Computed values

rhombohedral molybdenum(III) fluoride [R-3c] by r2SCAN+U → E(lowest collinear) − E(spin spiral) 0.0 meV per magnetic atom, proportion of the spin-twist energy penalty cancelled by competing interactions 0.00 %, angle away from parallel or antiparallel alignment for the spiral's nearest rotating spins 0.00 deg, magnitude of the spin-spiral wave vector q 0 ° per nm
orthorhombic Ti2VGa [Cmcm], (221) surface by DFT-PBEsol → WF 4.3 eV
monoclinic Sc3InSe4 [Pm] by r2SCAN+rVV10 → magnetic moment per atom 0.0 Bohr magnetons per atom
orthorhombic Nb3Ni2Si3 [Cmcm], (010) surface, no spin by DFT (r2SCAN) → WF 4.5 eV
orthorhombic H2Si3CO5 [Fmm2] by hybrid DFT (HSE06) → calculated band gap 7.1 eV
WOs7 [P-6m2] by DFT (r2SCAN) → magnetic moment per atom 0.0 Bohr magnetons per atom
orthorhombic Mo2Mn4Al3C3 [Cmcm] by DFT (r2SCAN) → shear modulus μ 96 GPa, modulus of elasticity in tension 220 GPa
trigonal BiAl3Te6 [P-31c] by PET-MAD, harmonic, on a structure that the potential relaxed and DFT didn't → frequency of the softest zone-centre optic mode with a machine-learning interatomic potential (negative when imaginary) 16 cm-1, ω_max(Γ) (MLIP, no LO-TO splitting) 356 cm-1, lowest phonon frequency at cell-doubling wavevectors from a machine-learning potential (negative if imaginary) 6 cm-1, frequency of the most unstable phonon mode with a machine-learned interatomic potential (negative, or 0 if all modes are stable) 0 cm-1, maximum phonon frequency (machine-learning potential) 365 cm-1, MLIP-predicted mean phonon wavenumber 147 cm-1
tetragonal CaPb(AsO4)2 [I-4m2] by DFT (r2SCAN) → calculated band gap 0.9 eV
orthorhombic CoMnO3(OH) [Pmn2_1] by DFT (r2SCAN) → formation enthalpy -1.6 eV/atom
monoclinic ditellurium bromide [C2/m] by r2SCAN+rVV10 → ρ 5.39 g/cm³, decomposition energy (negative if stable) 23 meV atom⁻¹, energy of cohesion 2.32 eV/atom [lab value: Te2Br (orthorhombic, Pnma): density 5.8 g/cm³]
monoclinic SrNiAg [P2_1/m] by DFT (r2SCAN) (remark: the magnetic order is undecided) → magnetic moment per atom 0.2 Bohr magnetons per atom
orthorhombic MgAuAl2 [Cmcm] by DFT (r2SCAN) → formation enthalpy -0.4 eV/atom
orthorhombic Pd2O(SO4) [Cmce] by r2SCAN+rVV10 → magnetic moment per atom 0.0 Bohr magnetons per atom
MnNb7Se14 [P-6], (0001) surface by r2SCAN+rVV10 → WF 4.9 eV
LiFeRh2 [Fm-3m] by DFT (r2SCAN) → shear modulus μ 78 GPa, modulus of elasticity in tension 202 GPa
rhombohedral HfNbMn4 [R3m], double counting: fixed, bands: r2scan, kelvin: 600 by r2SCAN+DMFT at 600 K with a fixed double counting, paramagnetic → Eg (DMFT, paramagnetic) 0.0 eV, largest long-time local moment (z component, paramagnetic DMFT) 1.05 Bohr magnetons, max. local √⟨m_z²⟩ (DMFT) 2.30 Bohr magnetons
Cu4O4TeS [P4/mmm] by r2SCAN+rVV10 → ρ 6.07 g/cm³, decomposition energy (negative if stable) 300 meV atom⁻¹, energy of cohesion 3.83 eV/atom, DOS at the Fermi level 0.53 per eV per atom
cubic ScBe2B12 [Fm-3m] by DFT (r2SCAN) → formation enthalpy 0.1 eV/atom
orthorhombic Li5AlS4 [Pnma] by DFT (r2SCAN) → shear modulus μ 20 GPa, modulus of elasticity in tension 50 GPa
cubic LiScSn [F-43m] by the relaxation of a second structure type (r2SCAN) → change in DFT band gap on transformation to the ZrBeSi-type structure 0.00 eV, volume difference of the ZrBeSi-type polymorph relative to the original structure -3.5 %
orthorhombic CuGeO3 [Pmma], double counting: following, bands: r2scan, kelvin: 600 by r2SCAN+DMFT at 600 K, paramagnetic → largest long-time local moment (z component, paramagnetic DMFT) 0.86 Bohr magnetons, max. local √⟨m_z²⟩ (DMFT) 0.94 Bohr magnetons
orthorhombic TiMnSi [Pnma], (112) surface by DFT (r2SCAN) → surface energy per unit area 2.0 J/m2
Sr2VO4F [I41/amd] by DFT (r2SCAN) → magnetic moment per atom 0.0 Bohr magnetons per atom